tetragonal Bi2SrLi2 (P4/nmm)
functional: r2SCAN+rVV10
calculated band gap: 0.00 eV

Sn3WO6 (R-3)
functional: DFT-HSE06
calculated band gap: 1.13 eV